| formula | system | functional | length of the shorter of the two newly formed Ge–Si bonds in the product [Å] | final-state Ge–Si bond length (longer of the two bonds formed) [Å] |
|---|---|---|---|---|
| otherwise H-covered Si(001)-(2×1) with SB steps (rebonded) | reaction GeCl2(g) → GeCl2* (addition to dangling bonds; the Ge atom bridges the two sites) at the two atoms of the upper terrace's last dimer (bare Si and bare Si), surface cell area 4.73 nm² | r2SCAN+rVV10 | 2.39 | 2.39 |